Ga-Zn-O in the amorphous phase (Ga:Zn at. ratio 5:1), Ga atom (bonded to 4 O; 3.74 Å from the defect) at an O vacancy holding one H (charge +1; as H on metal; the missing O was bonded to 3 Ga; nearest metals Ga at 1.8 Å, Ga at 2.1 Å, Ga at 2.9 Å, Ga at 3.1 Å and Ga at 3.7 Å) / r2SCAN (remark: not checked against measurements; a learned potential made the glass; includes a lasting rearrangement of the glass; without the cell's charged background, about 0.2 eV higher per unit of positive charge; with the core hole its sign may differ) / initial-state chemical shift of the Ga 1s binding energy from its mean in the defect-free film -0.36 eV / initial-state contribution to the Ga 1s binding energy shift, referenced to the same atom with no defect present -0.19 eV
amorphous mixed oxide of indium, gallium and zinc in the atomic proportions 2:3:1, Ga atom (bonded to 5 O; 3.33 Å from the defect) at interstitial H (charge -1; as H on metal; nearest metals Ga at 1.9 Å, Ga at 2.0 Å, In at 2.0 Å, Zn at 2.6 Å and In at 3.3 Å) / r2SCAN (remark: not checked against measurements; a learned potential made the glass; usually not the lowest form at this charge; without the cell's charged background, about 0.2 eV higher per unit of positive charge; with the core hole its sign may differ) / initial-state chemical shift of the Ga 1s binding energy from its mean in the defect-free film -0.14 eV / initial-state contribution to the Ga 1s binding energy shift, referenced to the same atom with no defect present -0.03 eV
In-Ga-O in the amorphous phase (In:Ga at. ratio 1:5), Ga atom (bonded to 5 O; 3.96 Å from the defect) at an O vacancy with one H 2.9 Å away (charge -1; as H on metal; the missing O was bonded to 4 Ga; the metals nearest to the vacant site are Ga at 1.4 Å, Ga at 1.5 Å, Ga at 2.4 Å, Ga at 3.5 Å and Ga at 3.8 Å) / r2SCAN (remark: not checked against measurements; a learned potential made the glass; metals trap two of the electrons, and in HSE06 such forms are almost never as stable as charge +1; without the cell's charged background, about 0.2 eV higher per unit of positive charge; with the core hole its sign may differ) / initial-state chemical shift of the Ga 1s binding energy from its mean in the defect-free film 0.10 eV / initial-state contribution to the Ga 1s binding energy shift, referenced to the same atom with no defect present -0.29 eV
amorphous Ga<sub>2</sub>O<sub>3</sub> (a-Ga<sub>2</sub>O<sub>3</sub>), Ga atom (bonded to 4 O; 3.96 Å from the defect) at an O vacancy (charge +2; the missing O was bonded to 3 Ga; nearest metals Ga at 1.7 Å, Ga at 2.1 Å, Ga at 2.8 Å, Ga at 3.1 Å and Ga at 3.6 Å) / r2SCAN (remark: not checked against measurements; a learned potential made the glass; includes a lasting rearrangement of the glass; without the cell's charged background, about 0.2 eV higher per unit of positive charge; with the core hole its sign may differ) / initial-state chemical shift of the Ga 1s binding energy from its mean in the defect-free film 0.14 eV / initial-state contribution to the Ga 1s binding energy shift, referenced to the same atom with no defect present 0.50 eV
Ga-Zn-O in the amorphous phase (Ga:Zn at. ratio 2:1), Ga atom (bonded to 4 O; 3.82 Å from the defect) at an O vacancy (charge 0; the missing O was bonded to 2 Ga and 1 Zn; nearest metals Zn at 1.3 Å, Ga at 1.6 Å, Ga at 2.8 Å, Ga at 3.2 Å and Ga at 3.5 Å) / r2SCAN (remark: not checked against measurements; a learned potential made the glass; includes a lasting rearrangement of the glass; with the core hole its sign may differ) / initial-state chemical shift of the Ga 1s binding energy from its mean in the defect-free film 0.41 eV / initial-state contribution to the Ga 1s binding energy shift, referenced to the same atom with no defect present 0.01 eV
amorphous InGaZnO4, Ga atom (neighbours O at 1.83, 1.90 and 1.91 Å; H at 1.52 Å; nearest metal Zn at 2.85 Å; 1.52 Å from the defect) at an O vacancy holding one H (charge -1; as H on metal; the missing O was bonded to 1 In, 1 Ga and 1 Zn; nearest metals Zn at 1.7 Å, In at 1.9 Å, Ga at 2.3 Å, Ga at 2.6 Å and Ga at 3.1 Å) / r2SCAN (remark: not checked against measurements; a learned potential made the glass; it may ionize in a larger cell; metals trap two of the electrons, and in HSE06 such forms are almost never as stable as charge +1; without the cell's charged background, about 0.2 eV higher per unit of positive charge; with the core hole its sign may differ) / initial-state chemical shift of the Ga 1s binding energy from its mean in the defect-free film -0.19 eV / initial-state contribution to the Ga 1s binding energy shift, referenced to the same atom with no defect present -0.18 eV
amorphous mixed oxide of indium, gallium and zinc in the atomic proportions 3:2:1, Ga atom (bonded to 5 O; 2.44 Å from the defect) at interstitial H (charge -1; as a hydroxyl; nearest metals Ga at 2.4 Å, In at 2.8 Å, Zn at 2.9 Å, Zn at 3.0 Å and Ga at 3.6 Å) / r2SCAN (remark: not checked against measurements; a learned potential made the glass; it may ionize in a larger cell; metals trap two of the electrons, and in HSE06 such forms are almost never as stable as charge +1; includes a lasting rearrangement of the glass; without the cell's charged background, about 0.2 eV higher per unit of positive charge; with the core hole its sign may differ) / initial-state chemical shift of the Ga 1s binding energy from its mean in the defect-free film 0.49 eV / initial-state contribution to the Ga 1s binding energy shift, referenced to the same atom with no defect present 0.38 eV
In-Ga-O in the amorphous phase (In:Ga at. ratio 1:2), Ga atom (bonded to 5 O; to 4 O without the defect; 2.35 Å from the defect) at interstitial H (charge -1; as a hydroxyl; nearest metals Ga at 2.4 Å, Ga at 2.6 Å, In at 2.7 Å, Ga at 2.9 Å and In at 2.9 Å) / r2SCAN (remark: not checked against measurements; a learned potential made the glass; metals trap two of the electrons, and in HSE06 such forms are almost never as stable as charge +1; includes a lasting rearrangement of the glass; without the cell's charged background, about 0.2 eV higher per unit of positive charge; with the core hole its sign may differ) / initial-state chemical shift of the Ga 1s binding energy from its mean in the defect-free film 0.35 eV / initial-state contribution to the Ga 1s binding energy shift, referenced to the same atom with no defect present 0.31 eV
amorphous In-Ga-Zn oxide (In:Ga:Zn = 2:1:3), Ga atom (bonded to 4 O; 3.62 Å from the defect) at interstitial H (charge +1; as a hydroxyl; nearest metals In at 2.5 Å, In at 2.7 Å, In at 2.8 Å, Zn at 2.9 Å and Zn at 3.1 Å) / r2SCAN (remark: not checked against measurements; a learned potential made the glass; without the cell's charged background, about 0.2 eV higher per unit of positive charge; with the core hole its sign may differ) / initial-state chemical shift of the Ga 1s binding energy from its mean in the defect-free film 0.05 eV / initial-state contribution to the Ga 1s binding energy shift, referenced to the same atom with no defect present 0.04 eV
amorphous mixed oxide of indium, gallium and zinc in the atomic proportions 1:1:4, Ga atom (bonded to 4 O; 3.81 Å from the defect) at an O vacancy (charge +2; the missing O was bonded to 1 Ga and 2 Zn; nearest metals Zn at 2.1 Å, Zn at 2.3 Å, Ga at 2.9 Å, Zn at 3.1 Å and Zn at 3.2 Å) / r2SCAN (remark: not checked against measurements; a learned potential made the glass; without the cell's charged background, about 0.2 eV higher per unit of positive charge; with the core hole its sign may differ) / initial-state chemical shift of the Ga 1s binding energy from its mean in the defect-free film 0.28 eV / initial-state contribution to the Ga 1s binding energy shift, referenced to the same atom with no defect present 0.12 eV
Ga-Zn-O in the amorphous phase (Ga:Zn at. ratio 1:5), Ga atom (neighbours O at 1.81, 1.82, 1.86 and 1.87 Å; nearest metal Zn at 2.91 Å), no defects, quench #6 / r2SCAN (remark: not checked against measurements; a learned potential made the glass) / initial-state chemical shift of the Ga 1s binding energy from its mean in the defect-free film -0.15 eV
amorphous In-Ga-Zn oxide (In:Ga:Zn = 2:1:2), Ga atom (bonded to 4 O; 3.15 Å from the defect) at interstitial H (charge -1; as a hydroxyl; nearest metals Zn at 2.4 Å, In at 2.5 Å, Zn at 2.6 Å, Zn at 3.0 Å and In at 3.0 Å) / r2SCAN (remark: not checked against measurements; a learned potential made the glass; it may ionize in a larger cell; metals trap two of the electrons, and in HSE06 such forms are almost never as stable as charge +1; includes a lasting rearrangement of the glass; without the cell's charged background, about 0.2 eV higher per unit of positive charge; with the core hole its sign may differ) / initial-state chemical shift of the Ga 1s binding energy from its mean in the defect-free film 0.10 eV / initial-state contribution to the Ga 1s binding energy shift, referenced to the same atom with no defect present 0.04 eV